- amorphous Al2O3 with 7.2 OH per nm², surface Al atom (bonded to 5 O, and to N of the adsorbate; 1.9 Å below the adsorbate-free surface's top heavy atom) beside intact adsorbed benzotriazole, coverage 0.90 per nm²: r2SCAN+rVV10 (remark: one small patch, and a learned potential made the glass; the surface is metastable, as it has a lower form) shortest bond length Al-O 1.83 Å, longest bond length Al-O 2.13 Å, bond length Al-N (to the adsorbate) 2.11 Å